DFT results

Task: estimate the HSE06 result for Si on Ga's site next to Ti on Ga's site in beta-Ga2O3 (space group C2/m) (charge +1, spin 1/2, on the Ga site with 4 O at a mean 1.84 Å and the Ga site with 6 O at a mean 2.00 Å, about Cs symmetry, nucleus: Ga with 4 O at 1.82 to 1.86 Å, 3.3 Å from the atom with the most spin, mean of 2 alike) (remark: rough, as it's sensitive to the k-mesh; the isotropic part lacks core polarization).
Answer: isotropic hyperfine parameter a(⁶⁹Ga) 44.8 MHz and ⁶⁹Ga anisotropic hyperfine parameter b (A∥ = a + 2b) 1.42 MHz

Task: estimate the PBEsol on HSE06 geometries result for the Ca_Ga-Mn_Ga associate in gallium nitride (GaN) (charge +1, spin 1, about Cs symmetry, nucleus: Ga with 4 N at 1.92 to 2.03 Å, 3.2 Å from the atom with the most spin, mean of 2 alike) (remark: the isotropic part lacks core polarization).
Answer: isotropic hyperfine parameter a(⁶⁹Ga) 29.8 MHz and ⁶⁹Ga anisotropic hyperfine parameter b (A∥ = a + 2b) 2.55 MHz

Task: estimate the DD-PBE0 on HSE06 geometries result for Fe_i in gallium arsenide (GaAs) (charge +2, spin 2, about C3v symmetry, nucleus: Ga with 4 As at 2.43 to 2.54 Å and 1 Fe at 2.86 Å, 2.86 Å from the atom with the most spin, mean of 3 alike) (remark: the isotropic part lacks core polarization).
Answer: isotropic hyperfine parameter a(⁶⁹Ga) 1.78 MHz and ⁶⁹Ga anisotropic hyperfine parameter b (A∥ = a + 2b) 2.50 MHz